With r²SCAN+rVV10, we obtain for an F atom (in a molecule with no bond to the surface; bonded to Cl; 2.0 Å above the adsorbate-free surface's top heavy atom) of intact adsorbed ClF3 on bare a-InGaZnO4 surface (coverage 0.86 per nm²) (remark: one small patch, and a learned potential made the glass; partly dissociated, with a bond stretched by over 18%; at best metastable, as a reacted form is lower) an interatomic distance between bonded F and Cl atoms of 1.68 Å.